Computed values

Calculations on H adatom on clean W(110) (coverage of 0.88 nm⁻²) with r2SCAN+rVV10 yield a shortest bond from adsorbate H to surface W of 1.92 Å.